Computed values

Formula  Space group  Functional  Result
TaV₅Si₂  P-4m2, No. 115  r2SCAN  calculated density 7.579 g/cc; mean nearest-neighbour distance 2.415 Å; unit-cell edge length a 4.762 Å; lattice constant c 4.752 Å; mean V–neighbor distance (14 nearest neighbors) 2.763 Å; mean Ta–neighbor distance (14 nearest neighbors) 2.776 Å
Pb₄Cd₂Te₅Se  C2/m, No. 12  r2SCAN  calculated density 7.697 g/cc; mean nearest-neighbour distance 3.035 Å; unit-cell edge length a 7.836 Å; unit-cell parameter b 13.33 Å; lattice constant c 7.832 Å; interaxial angle β in the conventional cell 111.0 degrees
AlSiS₃  P-31m, No. 162  HSE06  calculated density 2.614 g/cc; mean nearest-neighbour distance 2.202 Å; unit-cell edge length a 5.959 Å; lattice constant c 6.248 Å; mean nearest-neighbor distance d_NN(S) 2.151 Å
Ba₃SrMg₂S₄Br₄  Amm2, No. 38  HSE06  calculated density 4.102 g/cc; mean nearest-neighbour distance 2.814 Å; unit-cell edge length a 6.997 Å; unit-cell parameter b 6.995 Å; lattice constant c 16.47 Å; mean Ba–neighbor distance (14 nearest neighbors) 3.619 Å